Computed values

BaGeTeO6 (#188), at 600 kelvin / r²SCAN / lattice thermal conductivity 4.7 W/(m K) / isotopically pure lattice thermal conductivity 4.8 W/(m K) / lattice thermal conductivity in 100 nm grains 3.6 W/(m K) / lattice thermal diffusivity 1.8 mm²/s / isochoric heat capacity 2.58 MJ/(m³ K) / heat capacity weighted anharmonic linewidth percent of frequency 2.4
KCu2H3Se2O10 (#12) / r²SCAN / computed least direct gap 1.10 eV